We ran PBEsol on monoclinic ordered Cd0.75Hg0.25Te (Pm, #6) and found that its volume per atom is 34.3 Å3/atom.

When tetragonal Ba2HfS2Se2 (I4/mmm, #139) is calculated with r²SCAN, the volume per atom is 28.8 Å3/atom.

When monoclinic Cd2Sn3O8 (C2/m, #12) (at 1.5 GPa) is calculated with PBEsol, the volume per atom is 13.4 Å3/atom.

When trigonal LiYSe2 (P-3m1, #164) is calculated with r²SCAN, the volume per atom is 23.3 Å3/atom.

When tetragonal BeAl2SiN4 (I-42m, #121) is calculated with MS2, the volume per atom is 9.4 Å3/atom.

We ran r²SCAN on rhombohedral YMn2In (R3m, #160) (remark: doubtful: it relaxed to a cell whose proportions differ from the given one's by over 8%) and found that its volume per atom is 22.7 Å3/atom.

When monoclinic Ba5Te3SSe (Cm, #8) is calculated with PET-OMAD-S (machine-learned potential), the volume per atom is 38.4 Å3/atom.

When tetragonal Nb4Co4Ga2BiSb (I-4, #82) is calculated with r²SCAN, the volume per atom is 16.6 Å3/atom.

When tetragonal RbIn4I5 (I4/m, #87) is calculated with HSE06, the volume per atom is 45.2 Å3/atom.

We ran TM on cubic Cd3GeN (Pm-3m, #221) and found that its volume per atom is 18.7 Å3/atom.

When hexagonal Ti4AlC2S (P-6m2, #187) is calculated with HSE12s, the volume per atom is 12.9 Å3/atom.

We ran AM05 on tetragonal Ba10CaLa (I4/mmm, #139) and found that its volume per atom is 51.8 Å3/atom.

We ran r2SCAN+D3(BJ) on trigonal NbTaS3Te (P3m1, #156) and found that its volume per atom is 21.2 Å3/atom.

When rhombohedral Li2AgBiBr6 (R3, #146) is calculated with LDA, the volume per atom is 25.2 Å3/atom.

We ran HSE06 on rhombohedral NiCoO2 (R-3m, #166) and found that its volume per atom is 9.4 Å3/atom.

When CaAg2In (Fm-3m) is calculated with PET-OMAD-S (machine-learned potential), the volume per atom is 20.7 Å3/atom.